DFT results

Within DFT (r2SCAN), As4 Be1 Cd1 (F222) (carriers: holes, per-atom: 0.1) is found to have a r2SCAN superconducting transition temperature at a doping of 0.1 holes per atom of 20.2 K, an anisotropic T_c at a doping of 0.1 holes per atom (r2SCAN) of 20.4 K, an electron-phonon coupling strength calculated with r2SCAN at a hole concentration of 0.1 per atom of 1.80 and an ω_log (r2SCAN, 0.1 holes/atom) of 10.9 meV.

Within PBEsol, from the optical spectrum, PbCuOSe (P4/nmm) (wavelength: 555, thickness: 200) is found to have a Drude plasma energy ħω_p of 3.09 eV.

Within r²SCAN+rVV10, Fe4 Si1 Te2 Ti3 (P3m1) is found to have a G of 108 GPa and an E of 270 GPa.

Within DFT (r2SCAN), zinc-blende magnesium telluride(211) is found to have a surface energy γ of 0.54 J/m^2.